Computed values

MgTaPt2 (P4/mmm, no. 123) by PET-MAD-S 1.6 (machine-learned potential) (remark: without LO-TO splitting) -> maximum zone-center phonon frequency (no LO-TO splitting) 289 1/cm
Y2In2GaN5 (R-3m) by PBEsol (remark: without LO-TO splitting) -> maximum zone-center phonon frequency (no LO-TO splitting) 577 1/cm